- CoKO2 (space group I-42d), transition: Néel: r²SCAN linear response, Monte Carlo antiferromagnetic ordering temperature T_N from linear-response exchange parameters 825 K